DFT results

* monoclinic InGaZnO4 [P2/m, No. 10], Co at the Ga position (CoGa), row-ordered Ga/Zn, charge state 0, S = 2, approximately Cs symmetry: PBEsol on HSE06 geometries total spin population on the Co atoms 2.89 electrons, total spin population on the Ga atoms 0.02 electrons, total spin population on the In atoms 0.01 electrons, total spin population on the O atoms 1.02 electrons, total spin population on the Zn atoms 0.06 electrons